| Crystal | System | Functional | Remark | Lowest eigenvalue of the in-plane strain tensor of the electrode matched to the film (tension positive) [%] | Higher principal misfit strain in the electrode fitted to the film (+ tensile, − compressive) [%] |
|---|---|---|---|---|---|
| a shorted capacitor of polar (Pca21) HfO2 (001) between W(110) electrodes | 4 cation planes thick, bcc W strained to fit the film, abrupt single-domain model, polarization counted from cubic fluorite | r²SCAN+rVV10 | not checked against measurements | -0.1 | 1.7 |
| shorted KNbO3-based FeCAP (P4mm phase, (001) orientation) with Ag(001) electrodes | 17 cation planes thick, ending in KO, fcc Ag strained to fit the film, abrupt single-domain model | r²SCAN+rVV10 | not checked against measurements | -2.8 | -2.8 |
| shorted parallel-plate capacitor made of (0001)-oriented WZ Al0.75Y0.25N and (111)-oriented, nitrogen-terminated NbN electrodes | idealized single-domain stack with sharp interfaces, film of 8 cation planes with minority cations ordered in zigzag chains, its in-plane lattice imposed on NbN (NaCl prototype) | r²SCAN+rVV10 | not checked against measurements | 3.3 | 7.4 |
| shorted parallel-plate capacitor made of (0001)-oriented WZ AlN and (100)-oriented, oxygen-terminated IrO2 electrodes | 8 cation layers, rutile IrO2 strained to match the film, single-domain state | r²SCAN+rVV10 | not checked against measurements | -2.4 | -0.4 |